GeS2 (amorphous), reaction Ge-S + H2 → Ge-H + H-S of one molecule with one Ge-S bond, unreacted host alone, at one 2.25 Å bond selected for a low saddle-point energy, between the attacked Ge (bonded to 4 S) and the leaving S (bonded to 2 Ge, bond angle 104°) / r2SCAN+rVV10 (remark: a learned potential made the glass) / Bader charge on the attacked Ge atom 1.39 e / atoms-in-molecules (AIM) net charge of the leaving sulfur -0.67 e